First-principles data

Crystal; Space group; Case; Functional; Remark; Substitution energy [eV]
Al8Sc3La; No. 8; point defect Hf_Sc (next to 12 Al, 3 La and 1 Sc), 1-in-9 replacement; r²SCAN+SOC; -; 0.46
ordered Sn0.5Ge2.5C; No. 8; point defect B_C (next to 4 Ge), 1-in-8 replacement; HSE; -; -1.29
NaBiF6; R-3; Ba substituting for Na, 1 in 4; r²SCAN; doubtful; -3.69
stannite CdCu2GeTe4; -; point defect Pd_Cu, 1-in-8 replacement; HSE; doubtful: it includes the strain energy of another functional's geometry; 0.48
ZnCdMg2O4; No. 156; point defect F_O (next to 1 Cd and 3 Zn), 1-in-16 replacement; SevenNet-l3i5 (machine-learned potential); -; -0.56
Zn2Pd5Si; No. 55; point defect Cu_Zn, 1-in-8 replacement; r²SCAN; -; 0.88
Ca3SiO; No. 74; point defect Se_Si, 1-in-6 replacement; HSE; -; -0.39
Zn4SSeTe2; No. 160; point defect Cl_Se (site 2 of 2), 1-in-6 replacement; GGA-PBEsol; -; 1.07
chalcopyrite CdGeAs2; I-42d; Li substituting for Cd, 1 in 8; N12; -; 0.06
Ti2PBi; No. 194; point defect S_P, 1-in-8 replacement; SevenNet-0 (machine-learned potential); -; -0.49
RbCoF3 (rubidium cobalt trifluoride); No. 123; point defect Cu_Co, 1-in-6 replacement; GGA-PBEsol; -; 0.09
Heusler SnPd2Sc; No. 225; point defect Ti_Sc, 1-in-8 replacement; AM05; doubtful: it includes the strain energy of another functional's geometry; 0.95
BiInAg4; No. 216; point defect Sn_In, 1-in-4 replacement; LAK; doubtful: it includes the strain energy of another functional's geometry; 0.41
NbTiC; No. 160; point defect P_C (site 2 of 2), 1-in-8 replacement; GGA-PBEsol; -; 0.88
Cu2La2O5; No. 84; point defect Hf_La, 1-in-8 replacement; HSE; doubtful: the cells may differ in a second way, such as a distortion that only some of them made, so their differences needn't come from the stated change; -0.68
AlB2 (aluminium diboride); No. 191; point defect Ga_B, 1-in-48 replacement; HSE; -; 3.62